Simulation summary

Q: What does ωB97X-D3(BJ) give for the gas-phase oxidative addition Rh(acac) + N2H4 → Rh(acac)(NH2)2 (acac: acetylacetonate) (remark: a ground state's spin is unsure)?
A: The q_Hirshfeld(Rh) in the first reactant is 0.36 e.